Calculated properties

[rev-vdW-DF2] conversion of surface-bound Ir(N,N′-dimethylacetamidinato)(CO)₂ into Ir(CH₃NC(CH₃)NCH₂)(CO)₂* and an adsorbed H atom on a (111) iridium surface with a coadsorbed CN layer of 6.2 per nm², 1.61 nm² cell, Me-amd: N,N'-dimethylacetamidinate (remark: this method puts whole depositions too far uphill; the layer rearranges into a higher form than its reference, and a lower one may exist; the search may have missed a lower arrangement of the layer): Δ_rE for separately adsorbed species = 0.96 eV
[rev-vdW-DF2] the reaction SiH3Cl* → SiH2Cl* + H* on Si-terminated CoSi2(111) precovered with 2.7 Me-amd per nm², 1.49 nm² cell, Me-amd: N,N'-dimethylacetamidinate (remark: not checked against measurements; the layer rearranges into a lower form than its reference; the layer has a lower arrangement that the search missed): Δ_rE for separately adsorbed species = -1.18 eV